Simulation summary

crystal	symmetry	system	method	remark	result	lab value
Al₂SbAs	I4̄2d, tetragonal	Cr_Al	r2SCAN+rVV10, against HSE06's band edges	-	donor depth below Ec 1.54 eV; acceptor CTL w.r.t. VBM 1.02 eV; deepest defect level measured from the nearest band edge 0.81 eV	-
(112)-oriented Sn₃In₃La₂ surface	Pmmm, orthorhombic	-	RPBE	-	ΔE_O (RPBE) -0.55 eV; E_ads of CO (RPBE) -0.48 eV; RPBE adsorption energy of O relative to that of CO -0.07 eV	-
CaHPO₄	P1, triclinic	-	r2SCAN+U ΔSCF, scaled to measurement	-	estimated position of the lowest-energy 4f–5d absorption of trivalent cerium 3.80 eV	-
(101̄1)-oriented Zr₂GeN surface	P6₃/mmc, hexagonal	-	PBEsol	-	surface energy σ 1.70 J m-2	-
(332)-oriented BeCoTa₄ surface	I422, tetragonal	spin-unpolarized	r²SCAN	-	surface energy σ 2.83 J m-2	-
(001)-oriented LaSbO₃ surface	P2₁/m, monoclinic	-	r²SCAN	-	surface energy σ 0.22 J m-2	-
(001)-oriented TaMnO₄ surface	P1̄, triclinic	-	r²SCAN	-	surface energy σ 0.85 J m-2	-
Ni₆NaGe₄	R3̄m, rhombohedral	slab: large	r²SCAN	−1.64 eV on another face	E_ads of COOH (r2SCAN) -0.91 eV	-
Sc4Pb2C	I4/mmm	-	r²SCAN	-	formation energy -0.77 eV atom⁻¹	-
URb₂O₄	I4/mmm, tetragonal	-	HSE06	-	theoretical Eg (direct) 3.96 eV; theoretical fundamental gap including spin–orbit effects 3.10 eV	-
Al₂Ag₃Ba	Cmcm, orthorhombic	-	r²SCAN	-	charge-current spin polarization Pj (majority spin positive) 0.00 %; lowest intraband plasma frequency over all polarization directions 2.95 eV; max. eigenvalue of the ωp tensor 3.97 eV; ρλ product 22.2 10⁻¹⁶ Ω m²; (ρλ)_min (best transport axis) 17.7 10⁻¹⁶ Ω m²; ρλ along the worst axis 26.5 10⁻¹⁶ Ω m²	-
MgZnS2	Pna21	-	r²SCAN	-	D_calc 3.02 g/cm3; energy relative to competing phases 23 meV atom⁻¹; E_coh 3.58 eV atom⁻¹	-
HgAg₂SiTeS₃	Cm, monoclinic	Coᵢ	the study of a defect (r2SCAN+rVV10, against HSE06's band edges)	-	defect formation enthalpy at mid-gap EF under the growth conditions most favourable to the defect 1.64 eV; formation energy of the interstitial with the Fermi level at midgap, referenced to the pure element 1.03 eV	-
LaNi2P2	I4/mmm	no spin	r²SCAN	-	formation energy -1.06 eV atom⁻¹	-
LaNi4Pt	Cmmm	-	r2SCAN+rVV10	-	formation energy -0.44 eV atom⁻¹	-
ReK₄O₄	C2/m, monoclinic	-	r²SCAN	-	theoretical electronic band gap 0.49 eV	-
SrBi3	Pm-3m	-	r²SCAN	-	D_calc 9.20 g/cm3; energy relative to competing phases 54 meV atom⁻¹; E_coh 2.63 eV atom⁻¹; electronic density of states at the Fermi level N(EF) 0.44 per eV per atom	-
BaLi₂SiS₄	I4̄2m, tetragonal	-	r²SCAN	-	formation energy -1.60 eV atom⁻¹	-
FeSc₆Te₂	P6̄2m, hexagonal	-	r²SCAN	-	maximum atomic magnetic moment μ_max 2.39 μB; μ0M 0.13 T; abs(P(EF)) 3 %; FM stabilisation energy against the most favourable competing order 15 meV per magnetic atom	-
Hf₄BN₃	I4/mmm, tetragonal	-	r2SCAN+rVV10	-	formation energy -1.74 eV atom⁻¹	-
monoclinic Al₁₃Co₄	C2/m, monoclinic	-	r²SCAN	-	D_calc 4.09 g/cm3; energy relative to competing phases 5 meV atom⁻¹; E_coh 4.20 eV atom⁻¹; electronic density of states at the Fermi level N(EF) 0.31 per eV per atom	Al13Co4 (orthorhombic, Pmn21): density = 3.966 g/cm³ (single crystal, X-ray)
InTi₂N MAX phase	-	neutral V_N	r²SCAN	-	vacancy-induced change in total magnetic moment 0.00 μB	-
(1̄11)-oriented Ga₃Ca₃N₅ surface	P1̄, triclinic	-	LDA	-	surface energy σ 1.28 J m-2	-
Ga₆Sr₅O₁₄	P2₁/c, monoclinic	-	HSE06	-	magnetic moment 0.00 μ_B/atom	-
Ti6Si2B	P-62m	-	r²SCAN	-	D_calc 4.48 g/cm3; energy relative to competing phases -20 meV atom⁻¹; E_coh 5.54 eV atom⁻¹; electronic density of states at the Fermi level N(EF) 0.52 per eV per atom	-
La9In3O2	P-3m1	-	r²SCAN	-	elongation ratio of the Wulff shape 1; flatness of the equilibrium crystal shape 1.01; fraction of the Wulff shape covered by the predominant {hkl} family 39 %; mean specific surface energy of the Wulff polyhedron 0.806 J m-2; E_f of a 5 nm nanoparticle -1.008 eV atom⁻¹; equilibrium crystal shape (ECS) sphericity Ψ 0.94	-
orthorhombic Cr₂B	-	spin-unpolarized	r²SCAN	-	formation energy -0.22 eV atom⁻¹	-
honeycomb IrNa₂O₃	-	neutral V_O, O-rich conditions	r²SCAN	-	E_f 3.55 eV	-
Sc2Co2Al	Immm	-	r²SCAN	-	D_calc 4.93 g/cm3; energy relative to competing phases 38 meV atom⁻¹; E_coh 4.58 eV atom⁻¹; electronic density of states at the Fermi level N(EF) 0.57 per eV per atom	-
(101̄2)-oriented Fe₂CaI₈ surface	P3̄m1, trigonal	-	r²SCAN	-	surface energy σ 0.08 J m-2	-
Ga₂Co₅Sm₂	R3̄m, rhombohedral	-	r²SCAN	4f levels left out	theoretical electronic band gap 0.00 eV	-
MoGe₂	P6₂22, hexagonal	-	r²SCAN	-	formation energy -0.05 eV atom⁻¹	-